DFT results

Ti4Co3IrRh4 (P2/c, monoclinic)
functional: MACE-MPA-0 (machine-learned potential)
mixing energy relative to TiIrRh and TiCoRh in the P2/c structure: 6.077 meV per atom